Calculated properties

transition-state theory on r2SCAN+rVV10 predicts that the reaction Hf(NMe2)4 → C8H23HfN4* + H* (by C-H scission; Hf(NMe2)4 = tetrakis(dimethylamido)hafnium) at a full inhibitor layer of trimethoxy(propyl)silane (bound by Si(nPr)(OMe)3 → SiC5H13O2* + CH2O* + ½ H2; 2.0 per nm²), less one molecule per cell, on pristine Mo(110) (1.54 nm² cell, gas at 10 Pa) (remark: not checked against measurements; with estimated vibrations) has a Arrhenius activation energy of the reaction from the adsorbed state (250 °C) of 0.30 eV, a log10 of the prefactor of the reaction from the adsorbed state in s⁻¹ (250 °C) of 13.1, a log10 of the rate constant of the reaction from the adsorbed state in s⁻¹ (250 °C) of 10.2, a log10 of the reverse rate constant in s⁻¹ (250 °C) of 2.1 and a log10 of the reaction probability per collision (250 °C) of -2.9. scalar-relativistic r2SCAN gives an isolated neutral S–Mn atom pair (lowest electronic state found, classical scattering by the repulsive part of the potential, by centre-of-mass energy) (remark: not checked against measurements) a momentum-transfer cross section (at 100 eV) of 3.00 Å², a momentum-transfer cross section (at 300 eV) of 1.81 Å², a momentum-transfer cross section (at 1000 eV) of 0.898 Å² and a momentum-transfer cross section (at 3000 eV) of 0.412 Å². r2SCAN+SOC + Boltzmann transport predicts that intermetallic Ni$_3$Sn [P6$_3$/mmc] (remark: the same calculation in r2SCAN missed its lab check) has a phonon-limited resistivity at 373 K (along a) of 22.4 μΩ cm, a phonon-limited resistivity at 373 K (along c) of 9.15 μΩ cm and a phonon-limited resistivity at 373 K (averaged over directions) of 15.1 μΩ cm. HSE06 ΔSCF on r2SCAN geometries gives interstitial Ag in monoclinic HfO2 [P21/c] (charge +1, atom: Hf with 7 O at 2.07 to 2.24 Å and 1 Ag at 2.65 Å, 2.6 Å from the defect) (remark: such values missed their lab check, which had only other elements; the frozen core may make Hf's shifts 10 to 20% too large) a core-level Hf 4f binding-energy shift (relative to the perfect crystal) of 0.31 eV. r2SCAN gives an O atom (bonded to 2 In, 1 Ga and 1 Zn; 3.37 Å from the defect) at an O vacancy holding two H (charge +2; as one H on metal and a hydroxyl; the missing O was bonded to 2 In and 2 Zn; nearest metals Zn at 1.8 Å, In at 2.1 Å, In at 2.4 Å, Zn at 3.0 Å and Ga at 3.4 Å) in amorphous In-Ga-Zn-O (In:Ga:Zn = 1:1:2) (remark: such values missed their lab check; a learned potential made the glass; the sign means little, as η is near 1) a quadrupole coupling C_Q of ¹⁷O of -2.01 MHz and a field-gradient asymmetry η of 0.90. LAK on r2SCAN geometries predicts that an O atom (bonded to 1 In and 2 Ga; 2.80 Å from the defect) at interstitial H (charge -1; as H on metal; nearest metals Zn at 1.7 Å, In at 1.8 Å, Ga at 2.9 Å, Zn at 3.0 Å and In at 3.2 Å) in amorphous-phase InGaZnO$_4$ (remark: such values missed their lab check; a learned potential made the glass; usually not the lowest form at this charge; includes a lasting rearrangement of the glass) has a quadrupole coupling C_Q of ¹⁷O of 5.44 MHz. r2SCAN+rVV10 predicts that the reaction N-H* + SiH3(NiPr2) → N-SiH3* + HNiPr2 (first ligand exchange) on β-Si$_3$N$_4$(0001) terminated with 6.0 NH$_2$ and 6.0 NH groups per nm² (1.50 nm² cell) has a length of the new Si-N bond in the product of 1.71 Å. rev-vdW-DF2 gives CH3CH2CHC adsorbed on Ni/Si-terminated NiSi(010) (axes b < a < c) a shortest bond from adsorbate C to surface Si of 1.89 Å, a shortest bond from adsorbate C to surface Ni of 2.19 Å and a longest C-C bond length within the adsorbate of 1.53 Å. r2SCAN gives ZrO2 [P42/nmc] (tetragonal structure, in shear on (011) along [100], other stresses relaxed) a volume change (at 5.2% shear strain) of 1.9 % and a volume change (at 7% shear strain) of 3.3 %. PBE0-D3(BJ)//ωB97X-D3(BJ) gives the gas-phase dissociative electron attachment e⁻ + MoCl(OEt) → MoCl + OEt⁻ (remark: not checked against measurements) a thermochemical threshold energy at 0 K of 1.95 eV. RPBE on rescaled rev-vdW-DF2 geometries predicts that Pt-doped stepped Ir(211) (one dopant atom on the Ir site 0.7 Å below the surface) (remark: the same calculation in rev-vdW-DF2 missed its lab check on pure metals) has a substitution energy (Pt taken from solid Pt, Ir returned to solid Ir) of -0.19 eV and a segregation energy (from the like site 4.6 Å deep, negative if this site is favored) of -0.46 eV. RPBE//rev-vdW-DF2 gives the reaction 3 MoH2Cp2(g) + SiH4(g) → Mo3Si(s) + 6 CpH(g) + 2 H2(g) (remark: this method missed its lab check, putting depositions too far uphill) an electronic reaction energy of -1.60 eV, a reaction free energy with each gas at 1 bar (200 °C) of -4.49 eV, a reaction free energy with each gas at 1 bar (300 °C) of -5.13 eV and a reaction free energy with each gas at 1 bar (400 °C) of -5.75 eV. r2SCAN on HSE06 geometries gives a H interstitial in θ-aluminum(III) oxide (charge 0, spin 1/2, about Cs symmetry, nucleus: O with 1 H at 1.52 Å and 3 Al at 1.78 to 1.92 Å, 1.52 Å from the atom with the most spin) (remark: this charge is never the stable one) a quadrupole coupling eQVzz/h of ¹⁷O of -0.43 MHz and a net spin on the atom (in its Voronoi cell) of 0.195 electrons. LDA gives centrosymmetric orthorhombic (Pbcn) HfO$_2$ with Al dopants on 12.5% and Nb dopants on 12.5% of the metal sites (stress-free, one quasi-random Hf24Al4Nb4O64 cell) (remark: not checked against measurements) a shortest edge of the pseudocubic cell of 4.814 Å, a middle edge of the pseudocubic cell of 5.062 Å and a longest edge of the pseudocubic cell of 5.570 Å. r2SCAN+rVV10//rev-vdW-DF2 gives atomic F adlayer on Si-terminated TaSi$_2$(10-12) (1.53 nm² cell) (remark: not checked against measurements; the surface itself rearranges; at best metastable in rev-vdW-DF2; lies above a mixture of thinner and denser layers in rev-vdW-DF2) a mean formation energy per adsorbate (13.8 per nm², against F2(g)) of -4.09 eV. LDA gives AlN (wurtzite), Y content 4.17% of cation sites (stress-free, one quasi-random Al46Y2N48 cell) a static permittivity perpendicular to c (at fixed strain) of 8.43 and a static permittivity along c (at fixed strain) of 10.04. RPBE//r2SCAN+rVV10 gives the etch step (*Si)SiH3 + H(g) → *Si• + SiH4(g) (H• breaking the last Si-Si back bond; once the site has reacted with 2 H2) on Si$_{0.5}$Ge$_{0.5}$(100) 2×1 with a single H bonded to each dimer atom (at a site where one Si atom starts bonded to H at 1.49, H at 1.49, H at 1.49, Si at 2.35 Å, 1.22 nm² cell) (remark: r2SCAN+rVV10 missed its lab check on barriers; no saddle was found; one random arrangement of the alloy; semilocal DFT tends to lower or remove radicals' barriers) an overall barrier (largest rise from any state to a later one, desorption included) of 0.00 eV. transition-state theory on r2SCAN+rVV10 gives HfCl4 adsorbed on a full inhibitor layer of diethyl disulfide (bound by Et2S2 → 2 C2H5S*; 2.5 per nm²), less one molecule per cell, on pristine Ru(0001) (1.57 nm² cell, gas at 10 Pa) (remark: not checked against measurements; with estimated vibrations) a log10 of the equilibrium fractional coverage by the intact molecule, ignoring reactions (250 °C) of 0.0. HSE06 gives a dangling-bond center P2O≡In• near the interface between Al$_2$O$_3$ and an In-terminated InP(001) substrate (0.4 Å into the InP from interface 1, the upper cation-terminated (001) face of InP against Al2O3) (remark: one site in one model; includes a wider rearrangement of the stack; this method failed its lab check on Si and SiC) a transition level above valence band of InP (+1/0) of 1.32 eV, a transition level below conduction band of InP (+1/0) of 0.01 eV, a transition level above valence band of amorphous Al2O3 (+1/0) of 3.03 eV and a transition level below conduction band of amorphous Al2O3 (+1/0) of 2.40 eV. ωB97M-V/SMD//B3LYP-D4 with no outer waters predicts that the [Fe(C$_6$H$_4$O$_2$)(H$_2$O)$_4$]⁺ cation in water (octahedral, sextet, ligand bound by 2 phenolic O; ligand, in any protonation state: catecholate) (remark: a ligand is largely a radical, so the oxidation state is only formal) has an intrinsic atomic orbital charge on Fe of 1.46 e, an intrinsic atomic orbital charge on the catecholate ligand of -0.81 e, a mean intrinsic atomic orbital charge per water ligand of 0.09 e, an intrinsic atomic orbital charge on the most positive H of 0.436 e and a spin population on Fe of 3.82. r2SCAN+rVV10 predicts that a C atom (bonded to 3 H and C; one of 3 alike) of intact adsorbed AlEt3 on α-cristobalite SiO$_2$(101) surface with 4.9 single silanol groups per nm² (coverage 0.61 per nm²) has a shortest bond length C-H of 1.09 Å, a longest bond length C-H of 1.10 Å, a bond length C-C of 1.54 Å and a height above the adsorbate-free surface's top heavy atom of 1.3 Å. scalar-relativistic r2SCAN predicts that an isolated neutral Ca–Tl atom pair (lowest electronic state found, classical scattering by the repulsive part of the potential, Tl striking Ca at rest, by laboratory energy) (remark: not checked against measurements) has a nuclear stopping cross section (at 610 eV) of 816 eV Å², a nuclear stopping cross section (at 1830 eV) of 1480 eV Å², a nuclear stopping cross section (at 6100 eV) of 2660 eV Å² and a nuclear stopping cross section (at 18299 eV) of 4170 eV Å². LAK on r2SCAN geometries gives an In atom (neighbours O at 2.17, 2.19, 2.20, 2.21, 2.23 and 2.32 Å; nearest metal Zn at 3.09 Å; 6.02 Å from the defect) at an O vacancy (charge +1; the missing O was bonded to 1 In and 3 Zn; nearest metals In at 2.2 Å, Zn at 2.4 Å, Zn at 2.5 Å, Zn at 2.6 Å and Zn at 3.3 Å) in amorphous In-Zn-O with In:Zn = 1:2 (remark: a learned potential made the glass; the structure isn't a minimum in HSE06; it may ionize in a larger cell; this form is never the stable one in HSE06) a net s spin on the atom (in its PAW sphere) of 0.001 electrons, a net p spin on the atom (in its PAW sphere) of 0.001 electrons and a net d spin on the atom (in its PAW sphere) of 0.001 electrons. transition-state theory on optB88-vdW//r2SCAN+rVV10 predicts that the reaction O-H* + RuCpEt(CO)2 → O-RuEt(CO)2* + CpH (RuCpEt(CO)2 = dicarbonyl(cyclopentadienyl)(ethyl)ruthenium) on amorphous Ta2O5 with 4.7 OH per nm² (1.27 nm² cell, gas at 10 Pa) (remark: r2SCAN+rVV10 missed its lab check on sticking probabilities; one patch of a glass that a learned potential made; the slab has a lower form; with estimated vibrations) has a log10 of the rate constant of the reaction from the adsorbed state in s⁻¹ (250 °C) of 0.3.